{"formula": "amorphous InGaZnO4 (cooled at 3 K/ps)", "case": "O atom (of a hydroxyl; neighbours Ga at 1.87 Å (which has 4 O), Zn at 2.00 Å (4 O); H at 0.989 Å; 0.99 Å from the defect) at interstitial H (charge +1; as a hydroxyl; nearest metals Ga at 2.3 Å, Zn at 2.4 Å, Zn at 2.5 Å, Ga at 2.6 Å and Zn at 3.2 Å)", "xc": "r2SCAN meta-GGA", "remark": "such values missed their lab check; a learned potential made the glass", "nuclear quadrupole coupling constant C_Q of ¹⁷O [MHz]": 6.24, "EFG tensor asymmetry": 0.53}